Computed values

gaseous ZrCl4(OMe2)⁻, doublet, anion of: tetrachloro(dimethyl ether)zirconium
functional: ωB97X-D3(BJ)
largest chlorine–zirconium–oxygen bond angle: 173 °